First-principles data

With r2SCAN, we obtain for the (110) surface of cubic TaFe [Pm-3m] (8.6 Å thick film) (remark: doubtful) a work function of 4.46 eV.
With r2SCAN, we obtain for triclinic Rb3Ag3SbSe8 [P1] (middle one of the dopant pairs) (remark: doubtful: the reference from which the result counts may be unsound) an interaction energy of the pair (negative for attraction) of 0.225 eV.
With r2SCAN, we obtain for the (100) surface of Ti2RuSi2 [P4/mbm] (12.3 Å film) a work function of 4.35 eV.
Calculations on the (11-20) surface of rhombohedral RuPt [R-3m] (5.4 Å thick film) with LDA (remark: doubtful: it includes the strain energy of another functional's geometry) yield a surface energy of 2.86 J/m².